Simulation summary

Crystal & Space group & Functional & Result & measured \\
\hline
monoclinic AuRbGeSe$_{3}$ & C2/m, #12 & r²SCAN+rVV10 & electron density-of-states effective mass 0.57 m_e; effective conduction band density of states (300 K) 1.1e+19 cm^-3; gap to the next-higher conduction band 0.37 eV; hole mass 1.0 m_e; m$_{dh}$* 1.6 m_e; effective valence band density of states (300 K) 4.9e+19 cm^-3 & - \\
NaPaP2 & R-3m & r2SCAN meta-GGA & electron density-of-states effective mass 11 m_e; effective conduction band density of states (300 K) 9e+20 cm^-3; gap to the next-higher conduction band 0.08 eV; hole mass 1.2 m_e; m$_{dh}$* 8.5 m_e; effective valence band density of states (300 K) 6.2e+20 cm^-3 & - \\
rhombohedral UY$_{3}$Li$_{4}$Te$_{8}$ & R-3m, #166 & r²SCAN+rVV10 & electron density-of-states effective mass 0.89 m_e; effective conduction band density of states (300 K) 2.1e+19 cm^-3; energy of the next same-spin conduction band above the lowest conduction band 0.00 eV; hole mass 26 m_e; m$_{dh}$* 12 m_e; effective valence band density of states (300 K) 1.1e+21 cm^-3 & - \\
orthorhombic Zn$_{3}$HgTe$_{4}$ & Pmn2$_{1}$, #31 & r²SCAN+rVV10 & electron density-of-states effective mass 0.095 m_e; effective conduction band density of states (300 K) 7.3e+17 cm^-3; gap to the next-higher conduction band 0.29 eV; hole mass 0.67 m_e; m$_{dh}$* 0.85 m_e; effective valence band density of states (300 K) 2e+19 cm^-3 & - \\
wittichenite Cu$_{3}$BiS$_{3}$ & - & r2SCAN meta-GGA & electron density-of-states effective mass 2.9 m_e; effective conduction band density of states (300 K) 1.2e+20 cm^-3; gap to the next-higher conduction band 0.00 eV; hole mass 1.2 m_e; m$_{dh}$* 1.6 m_e; effective valence band density of states (300 K) 5.1e+19 cm^-3 & - \\
cubic SnBa$_{3}$S$_{4}$ & Pm-3m, #221 & r²SCAN+rVV10 & electron density-of-states effective mass 0.91 m_e; effective conduction band density of states (300 K) 2.2e+19 cm^-3; gap to the next-higher conduction band 0.00 eV; hole mass 0.16 m_e; m$_{dh}$* 0.14 m_e; effective valence band density of states (300 K) 1.3e+18 cm^-3 & - \\
monoclinic SrMn$_{3}$P$_{4}$O$_{14}$ & P2$_{1}$/c, #14 & r²SCAN+U & electron density-of-states effective mass 0.31 m_e; effective conduction band density of states (300 K) 4.3e+18 cm^-3; energy of the next same-spin conduction band above the lowest conduction band 0.87 eV; separation between E$_{c}$↑ and E$_{c}$↓ 0.20 eV; hole mass 14 m_e; m$_{dh}$* 7.9 m_e & - \\
monoclinic SnSe & P2$_{1}$/m, #11 & r²SCAN+rVV10 & electron density-of-states effective mass 0.44 m_e; effective conduction band density of states (300 K) 7.3e+18 cm^-3; gap to the next-higher conduction band 2.07 eV; hole mass 0.15 m_e; m$_{dh}$* 0.27 m_e; effective valence band density of states (300 K) 3.6e+18 cm^-3 & SnSe (orthorhombic, distorted NaCl, Pnma): hole mass = 0.15 m_e \\
rhombohedral In$_{3}$PdK$_{3}$O$_{8}$ & R-3m, #166 & r2SCAN meta-GGA & electron density-of-states effective mass 2.5 m_e; effective conduction band density of states (300 K) 9.9e+19 cm^-3; gap to the next-higher conduction band 0.55 eV; hole mass 1.9 m_e; m$_{dh}$* 3.3 m_e; effective valence band density of states (300 K) 1.5e+20 cm^-3 & - \\
tetragonal MnCaO$_{3}$ & I4/mcm, #140 & r²SCAN+U & electron density-of-states effective mass 0.94 m_e; effective conduction band density of states (300 K) 2.3e+19 cm^-3; energy of the next same-spin conduction band above the lowest conduction band 0.50 eV; hole mass 2.0 m_e; m$_{dh}$* 6.1 m_e; effective valence band density of states (300 K) 3.7e+20 cm^-3 & - \\
monoclinic Pu$_{3}$PbTl$_{2}$O$_{12}$ & C2, #5 & r2SCAN meta-GGA & electron density-of-states effective mass 11 m_e; effective conduction band density of states (300 K) 9.7e+20 cm^-3; energy of the next same-spin conduction band above the lowest conduction band 0.00 eV; hole mass 9.0 m_e; m$_{dh}$* 7.0 m_e; effective valence band density of states (300 K) 4.7e+20 cm^-3 & - \\
Rb4OF2 & Pbam & r²SCAN+rVV10 & electron density-of-states effective mass 0.45 m_e; effective conduction band density of states (300 K) 7.7e+18 cm^-3; gap to the next-higher conduction band 0.81 eV; hole mass 8.3 m_e; m$_{dh}$* 12 m_e; effective valence band density of states (300 K) 1e+21 cm^-3 & - \\
triclinic C$_{18}$H$_{20}$N$_{2}$O$_{4}$S$_{2}$ & P-1, #2 & r²SCAN+rVV10 & electron density-of-states effective mass 3.3 m_e; effective conduction band density of states (300 K) 1.5e+20 cm^-3; gap to the next-higher conduction band 0.37 eV; hole mass 2.1 m_e; m$_{dh}$* 3.0 m_e; effective valence band density of states (300 K) 1.3e+20 cm^-3 & - \\
KBaHgAs & F-43m & r²SCAN+rVV10 & electron density-of-states effective mass 1.2 m_e; effective conduction band density of states (300 K) 3.2e+19 cm^-3; gap to the next-higher conduction band 1.30 eV; hole mass 0.45 m_e; m$_{dh}$* 2.1 m_e; effective valence band density of states (300 K) 7.8e+19 cm^-3 & - \\
cubic OsRa$_{2}$O$_{6}$ & Fm-3m, #225 & r2SCAN meta-GGA & electron density-of-states effective mass 2.1 m_e; effective conduction band density of states (300 K) 7.6e+19 cm^-3; gap to the next-higher conduction band 0.66 eV; hole mass 4.5 m_e; m$_{dh}$* 17 m_e; effective valence band density of states (300 K) 1.8e+21 cm^-3 & - \\
tetragonal Ca$_{2}$KCs$_{2}$Br$_{7}$ & I4/mmm, #139 & r²SCAN+rVV10 & electron density-of-states effective mass 0.38 m_e; effective conduction band density of states (300 K) 6e+18 cm^-3; gap to the next-higher conduction band 0.31 eV; hole mass 4.8 m_e; m$_{dh}$* 9.9 m_e; effective valence band density of states (300 K) 7.8e+20 cm^-3 & - \\
triclinic C$_{12}$H$_{16}$NiO$_{2}$S$_{8}$ & P-1, #2 & r²SCAN+rVV10 & electron density-of-states effective mass 4.0 m_e; effective conduction band density of states (300 K) 2e+20 cm^-3; gap to the next-higher conduction band 1.50 eV; hole mass 2.2 m_e; m$_{dh}$* 4.6 m_e; effective valence band density of states (300 K) 2.5e+20 cm^-3 & - \\
monoclinic TiNiKS$_{3}$ & P2$_{1}$/m, #11 & r2SCAN meta-GGA & electron density-of-states effective mass 3.7 m_e; effective conduction band density of states (300 K) 1.8e+20 cm^-3; energy of the next same-spin conduction band above the lowest conduction band 0.05 eV; hole mass 1.4 m_e; m$_{dh}$* 3.4 m_e; effective valence band density of states (300 K) 1.6e+20 cm^-3 & - \\
orthorhombic FePbCs$_{2}$Br$_{6}$ & Immm, #71 & r²SCAN+U+rVV10 & electron density-of-states effective mass 1.9 m_e; effective conduction band density of states (300 K) 6.8e+19 cm^-3; energy of the next same-spin conduction band above the lowest conduction band 0.13 eV; hole mass 1.4 m_e; m$_{dh}$* 2.0 m_e; effective valence band density of states (300 K) 7.3e+19 cm^-3 & - \\
triclinic C$_{12}$H$_{12}$CuN$_{2}$O$_{2}$S & P-1, #2 & r²SCAN+rVV10 & electron density-of-states effective mass 18 m_e; effective conduction band density of states (300 K) 1.9e+21 cm^-3; energy of the next same-spin conduction band above the lowest conduction band 0.40 eV; hole mass 30 m_e; m$_{dh}$* 13 m_e; effective valence band density of states (300 K) 1.2e+21 cm^-3 & - \\
La2AgPdO6 & P-1 & r2SCAN meta-GGA & electron density-of-states effective mass 4.1 m_e; effective conduction band density of states (300 K) 2e+20 cm^-3; energy of the next same-spin conduction band above the lowest conduction band 0.07 eV; separation between E$_{c}$↑ and E$_{c}$↓ 1.20 eV; hole mass 1.4 m_e; m$_{dh}$* 1.4 m_e & - \\
rhombohedral UCsBr$_{6}$ & R-3m, #166 & r²SCAN+U & electron density-of-states effective mass 7.5 m_e; effective conduction band density of states (300 K) 5.1e+20 cm^-3; energy of the next same-spin conduction band above the lowest conduction band 0.00 eV; hole mass 2.6 m_e; m$_{dh}$* 6.3 m_e; effective valence band density of states (300 K) 3.9e+20 cm^-3 & - \\
CsNaPbS2 & C2/m & r²SCAN+rVV10 & electron density-of-states effective mass 1.4 m_e; effective conduction band density of states (300 K) 4.2e+19 cm^-3; gap to the next-higher conduction band 0.59 eV; hole mass 3.9 m_e; m$_{dh}$* 8.4 m_e; effective valence band density of states (300 K) 6.1e+20 cm^-3 & - \\
monoclinic YTlSiS$_{4}$ & P2$_{1}$/m, #11 & r²SCAN+rVV10 & electron density-of-states effective mass 1.6 m_e; effective conduction band density of states (300 K) 5e+19 cm^-3; gap to the next-higher conduction band 0.22 eV; hole mass 1.3 m_e; m$_{dh}$* 1.8 m_e; effective valence band density of states (300 K) 5.9e+19 cm^-3 & - \\